Calculated properties

DFT (LDA) predicts that NbZr3O8 (#166) (remark: doubtful) has a D(E) averaged from about 0.4 eV below to about 0.4 eV above E_F of 0.320 states/eV per atom.
DFT (LDA) gives AuCu3O8 (Amm2) (at 2 GPa) (remark: doubtful: it relaxed to a cell whose proportions differ from the given one's by over 8%) a D(E) averaged from about 0.4 eV below to about 0.4 eV above E_F of 0.655 states/eV per atom.
DFT (r2SCAN) gives HfZr5N6 (C2/m) (+0.75% biaxial strain in the (010) plane) a D(E) averaged from about 0.4 eV below to about 0.4 eV above E_F of 0.308 states/eV per atom, an energy relative to the unstrained structure of 1.994 meV per atom and an average of the two in-plane principal stresses (tension taken as positive) of 3.769 GPa.
DFT (PBEsol) gives VSn3S7Se (#156) a D(E) averaged from about 0.4 eV below to about 0.4 eV above E_F of 0.296 states/eV per atom, a spin polarization P close to the Fermi level of 70.38 % and a largest single-site spin moment (m_max) of 1.582 μB.